DFT results

Al3Sc (scandium trialuminide) [Pm-3m], freestanding 0.61 nm (100) film, thickness 3 atomic layers, two Al-terminated surfaces, plus an ordered top-side Cl adlayer, areal density 6 at./nm², T = 300 K, I ∥ [011]; PBEsol on rescaled r2SCAN geometries (remark: not checked against measurements); Sharvin conductance per width G_Sh/W at a Fermi-level offset of -0.2 eV 4.29 G₀/nm; Sharvin conductance per width G_Sh/W at a Fermi-level offset of -0.1 eV 4.33 G₀/nm; Sharvin conductance per width G_Sh/W at a Fermi-level offset of +0.1 eV 4.73 G₀/nm; Sharvin conductance per width G_Sh/W at a Fermi-level offset of +0.2 eV 4.63 G₀/nm
the gas-phase reaction [La(OH)3]2 → 2 La(OH)3; a collision-limit estimate on PBE0-D3(BJ) (remark: not checked against measurements); common logarithm of an upper bound on the high-pressure-limit rate constant in s⁻¹ at 200 °C -4.4; common logarithm of an upper bound on the high-pressure-limit rate constant in s⁻¹ at 300 °C -0.3; common logarithm of an upper bound on the high-pressure-limit rate constant in s⁻¹ at 400 °C 2.6
V_O near the SiO2/Si(001) interface, model 2, distance to interface 1 = 5.2 Å, in a-SiO2, Si coordination number 2; HISS (remark: one site in one model; one charge is only metastable; the same calculation in HSE06 missed its lab check); ε(+2/0) − E_VBM, Si -0.38 eV; ε(+1/0) − E_VBM, Si -1.43 eV
F adsorbed on clean RuAl(110), coverage 1.0 nm⁻², removal of one surface atom as Ru(g), periodic surface cell, 1.00 nm² in area; rev-vdW-DF2//r2SCAN+rVV10 (remark: not checked against measurements; an upper bound; r2SCAN+rVV10's magnetism here may be an artefact); lowest removal energy found among the sites, with any ligands supplied by the surface 7.12 eV
bare Ir(111) surface, C atom (in C14H17Ru; bonded to H, 2 C and Ru; one of 4 alike) of reacted Ru(EtCp)2 (split into C14H17Ru (on Ir) and H (on Ir)), adsorption density 0.98 nm⁻²; r2SCAN on r2SCAN+rVV10 geometries (remark: other products may be lower); Q_Bader of C (ground state) -0.11 e; max–min spread in initial-state C 1s chemical shifts among like atoms 0.15 eV
AlN(0001) surface with 75% of the surface Al sites terminated by NH2 and 25% by NH3, band of the rock of NH2 bonded to Al (the 3rd highest in wavenumber of 3 such; 2 modes per cell), computational cell 1.0 nm² in area; PBEsol (remark: not checked against measurements; the slab has an unscreened polarization field); I_IR per cell (E ⊥ surface) 0.0 km/mol
structurally rearranged model of a-Si3N4 with F and NH species, one impact of a neutral 25 eV Ar atom, incident along the normal, aimed at a point 0.1 Å from the middle of the widest gap between the top atoms, on a line that passes 0.24 Å from H 1.7 Å below the top and 0.37 Å from N 2.5 Å below the top, slab at 0 K, depths below the host's highest atom, negative above it; r2SCAN molecular dynamics (remark: the total energy wasn't well conserved; one trajectory, not a mean; a learned potential made the glass); E_kin,slab(t = 264.9 fs) 6.88 eV
transition state of the gas-phase protolysis TiCpCl3 + CH3OH → Ti(CH3O)CpCl2 + HCl, reaction path with spin multiplicity 1; ωB97X-D3(BJ); r_H–Cl (forming bond) 1.61 Å; Mayer bond order of the developing hydrogen–chlorine bond 0.48